DFT results

| formula | case | theory | remark | minimum principal static relative permittivity | intermediate principal static dielectric constant | maximum static dielectric eigenvalue ε_max |
|---|---|---|---|---|---|---|
| rock-salt MgO supercell with 8 of its 16 Mg atoms replaced by Be | minimum-energy configuration among those sampled, fully optimized, P1 symmetry, a ≤ b ≤ c in pseudocubic notation, monodomain, clamped-cell response at 0 K | PBEsol | the same calculation in r2SCAN+rVV10 missed its lab check; the rock-salt cell is probably only metastable; the rock-salt cell is far from its ideal form; r2SCAN+rVV10 misses the rise in permittivity seen in real (Be,Mg)O films | 8.69 | 9.63 | 10.5 |
| anatase phase of TiO2 | coherent (101) film at -2% biaxial strain, one C2/m domain, with a, b, c as in ideal anatase, 0 K, strain held constant | PBEsol | the same calculation in r2SCAN+rVV10 missed its lab check | 26.1 | 44.5 | 71.9 |
| Sc-doped rutile TiO2 with 2 Sc replacing Ti and 1 O vacancy per 8 formula units | lowest-energy configuration found, (101) film epitaxially strained to RuO2, space group P1, ideal rutile axes, single domain at 0 K and constant strain | r2SCAN+rVV10 with PBEsol's Born charges and ε∞ | this method missed its lab check; undoped rutile TiO2 comes out much too soft | 22.6 | 38.4 | 49.2 |
| LaLuO3 in its perovskite form | (001)-oriented film under +1% biaxial strain, space group P21/m, pseudocubic axes with a ≤ b, single domain, 0 K, constant strain | LDA | not checked against measurements | 25.1 | 30.1 | 35.9 |
| Sc-doped rutile TiO2 with 2 Sc replacing Ti and 1 O vacancy per 8 formula units | most stable configuration found, pseudomorphic (110) film on MoO2, Cm symmetry, parent rutile axes a ≤ b, monodomain, 0 K, fixed strain | r2SCAN+rVV10 with PBEsol's Born charges and ε∞ | this method missed its lab check; for one orientation of the dopants; undoped rutile TiO2 comes out much too soft | 10.4 | 24.1 | 50.4 |
| perovskite SrTiO3 with 2 Ga for Ti and 1 O vacancy in 8 formula units | lowest arrangement found, stress-free, space group Pm, pseudocubic axes a ≤ b ≤ c, single domain at 0 K and fixed strain | PBEsol | the same calculation in r2SCAN+rVV10 missed its lab check; a very soft mode makes the permittivity uncertain along one axis; functionals disagree over twofold along one direction; the cell is polar, so this may be a frozen ferroelectric's response; its symmetry isn't settled; omits the quantum motion that keeps real SrTiO3 non-polar | 134 | 155 | 3990 |
| CaTiO3 in its perovskite form | (110) film at +2% biaxial strain, space group Pna21, pseudocubic axes a ≤ b, single domain at 0 K and fixed strain | PBEsol | the same calculation in r2SCAN+rVV10 missed its lab check; the cell is polar, so this may be a frozen ferroelectric's response; r2SCAN+rVV10 overestimates undoped CaTiO3's permittivity | 66.8 | 224 | 226 |
| Al-doped rutile TiO2 with 2 Al replacing Ti and 1 O vacancy per 16 formula units | most stable configuration found, (110)-oriented film coherently strained on MoO2, P1 symmetry, axes of the ideal rutile cell with a ≤ b, monodomain, 0 K, fixed strain | PBEsol | the same calculation in r2SCAN+rVV10 missed its lab check; the rutile cell can't hold a distortion that may lower it; functionals disagree on whether it's polar; for one orientation of the dopants; the cell is polar, so this may be a frozen ferroelectric's response; undoped rutile TiO2 comes out much too soft | 66.3 | 174 | 250 |